Q: What does DFT-PBE give for BaAl2TiO6 (barium aluminum titanium oxide) (R32)?
A: The electron effective mass m* is 1.04 m0.

Task: estimate the LAK result for trigonal K3NaCr2O8.
Answer: electron effective mass m* 5.16 m0

Q: What does AM05 give for In2GaBAs4 (I-4) (+2% biaxial strain in the (100) plane, other dimensions held) (remark: doubtful: the gap is so narrow that the bands may be inverted)?
A: The electron effective mass m* is 0.03 m0.

Q: What does r2SCAN+rVV10 give for Sn2GeSiO8 (Pm) (+1.5% biaxial strain in the (001) plane)?
A: The electron effective mass m* is 0.23 m0.

Task: estimate the SCAN result for BaCaHf2O6 (barium calcium hafnium oxide) (Amm2).
Answer: electron effective mass m* 0.63 m0

Task: estimate the r2SCAN+rVV10 result for Re2S4Cl5 (P1) (remark: doubtful).
Answer: electron effective mass m* 2.82 m0

Task: estimate the DFT-PBE result for Na4ZrCO6 (C2) (+3% biaxial strain in the (010) plane, other dimensions held).
Answer: electron effective mass m* 0.59 m0

Q: What does DFT-r2SCAN give for Li8PbO6 (lithium lead oxide) (R-3) (-1.6% uniaxial strain along [0001])?
A: The electron effective mass m* is 0.73 m0.

Q: What does DFT-PBEsol give for Li2RhGaO4 (lithium rhodium gallium oxide) (P-3m1)?
A: The electron effective mass m* is 0.40 m0.

Task: estimate the revPBE result for ordered Cd0.5Zn0.5S (P3m1) (-2.4% biaxial strain in the (10-10) plane).
Answer: electron effective mass m* 0.16 m0

Task: estimate the DFT-PBEsol result for Be2ZnCd3Se6 (beryllium zinc cadmium selenide) (P1).
Answer: electron effective mass m* 0.12 m0

Q: What does PBEsol+D3 give for K2CaC2O6 (R-3m) (+4.5% uniaxial strain along [1-100], other dimensions held)?
A: The electron effective mass m* is 1.02 m0.

Task: estimate the AM05 result for an atomically thin sheet of InS (indium sulfide) (+2.4% uniaxial strain along a shortest lattice vector, other dimensions held).
Answer: electron effective mass m* 0.23 m0

Q: What does SCAN give for ordered Hf0.75Zr0.25O2 (P1) (+1.5% biaxial strain in the (001) plane)?
A: The electron effective mass m* is 2.31 m0.

Q: What does DFT-PBE give for cubic SrSnO3 (Pm-3m) (+2% uniaxial strain along [111], other dimensions held)?
A: The electron effective mass m* is 0.16 m0.

Q: What does DFT (LDA) give for ZnSiN2 (R3m) (at 5 GPa)?
A: The electron effective mass m* is 0.27 m0.

Q: What does DFT (LDA) give for BaSnO2 (barium tin oxide) (P4mm)?
A: The electron effective mass m* is 0.36 m0.

Task: estimate the DFT-r2SCAN result for HfWO5 (hafnium tungsten oxide) (Pmm2).
Answer: electron effective mass m* 1.09 m0

Q: What does r2SCAN+rVV10 give for h-BN (P63/mmc) (+1.5% uniaxial strain along [1-100])?
A: The electron effective mass m* is 0.54 m0.

Task: estimate the GLLB-SC result for an atomically thin sheet of PbO (lead oxide).
Answer: electron effective mass m* 0.44 m0

Task: estimate the DFT-PBEsol result for LiH2N (I-4) (at 2 GPa).
Answer: electron effective mass m* 0.56 m0

Task: estimate the DFT-PBEsol result for an atomically thin sheet of Hf2Pt2Se3S5 (+1.5% biaxial strain in its plane).
Answer: electron effective mass m* 0.70 m0

Q: What does DFT-PBE give for tetragonal Sr2MgWO6 (-3% biaxial strain in the (001) plane, other dimensions held) (remark: doubtful)?
A: The electron effective mass m* is 1.23 m0.

Task: estimate the vdW-DF-C09 result for Ge2As2STe4 (R3m).
Answer: electron effective mass m* 0.17 m0

Q: What does DFT-PBEsol give for an atomically thin sheet of SnGePCl (+2.25% biaxial strain in its plane) (remark: doubtful: the k-points may have missed a band edge, or a crossing of bands)?
A: The electron effective mass m* is 0.59 m0.

Q: What does optB88-vdW give for Cs2PdBr3Cl (Amm2) (remark: doubtful)?
A: The electron effective mass m* is 1.00 m0.

Q: What does DFT (LDA) give for B6N5As (R32)?
A: The electron effective mass m* is 0.73 m0.

Q: What does DFT (LDA) give for beta-Zr2N2S (+1.5% shear strain between [1-100] and [11-20])?
A: The electron effective mass m* is 0.42 m0.

Task: estimate the DFT-PBE result for ordered CdSe0.25Te0.75 (Cm) (-2.4% biaxial strain in the (100) plane).
Answer: electron effective mass m* 0.06 m0

Q: What does rev-vdW-DF2 give for ordered Sn0.5Ge0.5S (P4/nmm) (remark: doubtful: the gap is so narrow that the bands may be inverted)?
A: The electron effective mass m* is 0.31 m0.

Task: estimate the DFT-PBE result for ZrGeO4 (Cmmm).
Answer: electron effective mass m* 0.38 m0

Task: estimate the DFT-PBEsol result for Ge3Hf3N8 (Pm).
Answer: electron effective mass m* 0.41 m0